PBEsol gives Mg2PbHgTe4 [C2/m] a DOS near EF (about ±0.2 eV) of 0.219 states/eV per atom.

PBEsol gives AuPt5 [C2/m] (at 16 GPa) a DOS near EF (about ±0.2 eV) of 1.386 states/eV per atom.